| crystal | space group | functional | remark | result |
|---|---|---|---|---|
| SrTl2Se2O8 | R-3m | hybrid DFT (HSE06) | - | calculated energy gap 5.5 eV |
| tetragonal BeHg4Te5 | I-4 | hybrid DFT (HSE06) | - | calculated energy gap 0.6 eV |
| tetragonal BrFRb | I4/mmm | DFT-PBEsol | without LO-TO splitting | highest optical phonon frequency at Γ 297 cm⁻¹ |
| orthorhombic Ba2Bi2Mg | Cmc2_1 | DFT-PBEsol | - | harmonic mean of the directional hole effective masses 0.187 mₑ |